First-principles data

crystal & space group & system & functional & remark & result & experiment \\
\hline
calcium zirconium chloride CaZrCl6 & Fm-3m & - & rev-vdW-DF2 & - & lowest zone-center optical phonon frequency (negative if imaginary) -44.85 1/cm & - \\
Cu2TeI6 & R-3 & - & r2SCAN+D3(BJ) & - & lowest zone-center optical phonon frequency (negative if imaginary) 35.00 1/cm & - \\
CdSnPAs & I212121 & +2% biaxial strain in the (100) plane & r2SCAN meta-GGA & - & lowest zone-center optical phonon frequency (negative if imaginary) 53.49 1/cm & - \\
Au2ZnSiTe4 & I-4 & - & r2SCAN meta-GGA & - & lowest zone-center optical phonon frequency (negative if imaginary) 16.92 1/cm & - \\
wurtzite gallium monoarsenide & - & - & bond-order (force field) & - & lowest zone-center optical phonon frequency (negative if imaginary) 93.54 1/cm & - \\
CsRbK2ZnSb2 & R3m & - & r2SCAN meta-GGA & - & lowest zone-center optical phonon frequency (negative if imaginary) 19.85 1/cm & - \\
Li2PbSe3 & Imm2 & - & r2SCAN meta-GGA & - & lowest zone-center optical phonon frequency (negative if imaginary) 44.53 1/cm & - \\
Sr2MgPbS4 & P2/m & - & r2SCAN meta-GGA & - & lowest zone-center optical phonon frequency (negative if imaginary) 63.66 1/cm; one-third of the trace of the high-frequency dielectric tensor 5.640; long-wavelength refractive index n∞ averaged over polarisation directions 2.375 & - \\
Ti-Ni-Cu-Al compound TiNiCuAl & F-43m & +0.5% biaxial strain in the (001) plane & EAM (force field) & - & lowest zone-center optical phonon frequency (negative if imaginary) 161.5 1/cm & - \\
lutetium hafnium oxide Lu2HfO5 & C2/c & on the lattice of Lu2TiO5 & SevenNet-l3i5 (machine-learned potential) & - & lowest zone-center optical phonon frequency (negative if imaginary) 72.32 1/cm & - \\
NiAlGa & Amm2 & on the lattice of NiZnGa & r2SCAN meta-GGA & - & lowest zone-center optical phonon frequency (negative if imaginary) 90.33 1/cm & - \\
Ti-W-Ru-Al compound TiW2Ru5Al2 & P4/mmm & - & GGA-PBEsol & - & lowest zone-center optical phonon frequency (negative if imaginary) 61.37 1/cm & - \\
chromium tetraboride (CrB4) & Immm & +1.6% uniaxial strain along [100] & r2SCAN meta-GGA & - & lowest zone-center optical phonon frequency (negative if imaginary) 382.1 1/cm & - \\
ZnGdPtGe2 & I-4m2 & on the lattice of MgGdPtGe2 & GGA-PBEsol & - & lowest zone-center optical phonon frequency (negative if imaginary) 35.47 1/cm & - \\
Sr2ZnSbAs & Cmc21 & - & r2SCAN meta-GGA & - & lowest zone-center optical phonon frequency (negative if imaginary) 49.12 1/cm; average lattice thermal conductivity at 300 K 1.706 W/(m K); isotropic average of the lattice thermal conductivity tensor at 300 K in the absence of isotopic disorder 1.720 W/(m K) & - \\
Ga2Al3P4As & Imm2 & - & HSE06 hybrid DFT & - & lowest zone-center optical phonon frequency (negative if imaginary) 80.64 1/cm & - \\
rhodium gallium sulfide RhGaS & Pmn21 & -1% uniaxial strain along [010] & PET-MAD-S 1.6 (machine-learned potential) & - & lowest zone-center optical phonon frequency (negative if imaginary) 89.26 1/cm & - \\
Mo-Pd-Ir compound Mo2Pd5Ir & Amm2 & +3.38% shear strain between [100] and [001] & GGA-PBEsol & - & lowest zone-center optical phonon frequency (negative if imaginary) 80.38 1/cm & - \\
indium gallium arsenide In4GaAs5 & Imm2 & - & SevenNet-l3i5 (machine-learned potential) & - & lowest zone-center optical phonon frequency (negative if imaginary) 46.55 1/cm & - \\
palladium gallium oxide PdGaO2 & R-3m & - & GGA-PBEsol & - & lowest zone-center optical phonon frequency (negative if imaginary) 137.6 1/cm; ρph(300 K) in the ab plane 3.106 micro-ohm cm; ρph(300 K) along c 64.61 micro-ohm cm; electron-phonon coupling constant λ 0.067; electron mean free path λ (300 K) 54.66 nm & - \\
tin zinc selenide SnZn4Se5 & Imm2 & +0.5% biaxial strain in the (001) plane & r2SCAN meta-GGA & - & lowest zone-center optical phonon frequency (negative if imaginary) 24.23 1/cm; one-third of the trace of the high-frequency dielectric tensor 7.407; long-wavelength refractive index n∞ averaged over polarisation directions 2.722 & - \\
titanium platinum tin silicide Ti2Pt2SnSi & R3m & - & GGA-PBEsol & - & lowest zone-center optical phonon frequency (negative if imaginary) 85.68 1/cm & - \\
Nb4AsP3 & C2 & - & r2SCAN meta-GGA & - & lowest zone-center optical phonon frequency (negative if imaginary) 149.5 1/cm & - \\
KRbRuS2Cl4 & I-4m2 & - & r2SCAN+D3(BJ) & - & lowest zone-center optical phonon frequency (negative if imaginary) -117.4 1/cm & - \\
1T-titanium disulphide & - & - & HSE06+D3(BJ) & - & lowest zone-center optical phonon frequency (negative if imaginary) 150.5 1/cm & - \\
diniobium pentoxide (Nb2O5) & C2/m & +1.6% uniaxial strain along [100], other dimensions held & r2SCAN meta-GGA & - & lowest zone-center optical phonon frequency (negative if imaginary) 81.25 1/cm; one-third of the trace of the high-frequency dielectric tensor 3.969; long-wavelength refractive index n∞ averaged over polarisation directions 1.992 & unstrained Nb2O5 (B, C2/c): refractive index 2.64 (at 632.8 nm) \\
CrB-type niobium monoboride & - & - & HSE06 hybrid DFT & - & lowest zone-center optical phonon frequency (negative if imaginary) 217.1 1/cm & - \\
alpha-Sr2VO4 & I4/mmm & +3% biaxial strain in the (001) plane & r2SCAN meta-GGA & doubtful & lowest zone-center optical phonon frequency (negative if imaginary) -95.98 1/cm & - \\
Cu3Au-type CrPt3 & - & -0.75% biaxial strain in the (001) plane & PET-OMat-S (machine-learned potential) & - & lowest zone-center optical phonon frequency (negative if imaginary) 109.5 1/cm & - \\
VPt3 & Pm-3m & -2% uniaxial strain along [111] & GGA-PBEsol & - & lowest zone-center optical phonon frequency (negative if imaginary) 112.0 1/cm & - \\
calcium gold germanide CaAu2Ge2 & I4/mmm & - & HISS & - & lowest zone-center optical phonon frequency (negative if imaginary) 30.46 1/cm & - \\
barium magnesium fluoride Ba2MgF6 & I4/mmm & - & GGA-PBEsol & - & lowest zone-center optical phonon frequency (negative if imaginary) 74.71 1/cm; one-third of the trace of the high-frequency dielectric tensor 2.561; long-wavelength refractive index n∞ averaged over polarisation directions 1.600; optical anisotropy Δn (ne − no) -0.013 & - \\